First-principles data

According to GW (G0W0@PBE), BaO$_{2}$STi (space group P4/mmm) (under 7.5 GPa) has a calculated band gap of 1.54 eV.
According to MS2, SrBeTiPb2 (space group P4/nmm) (+1.5% biaxial strain in the (001) plane, other dimensions held) has a calculated band gap of 0.00 eV.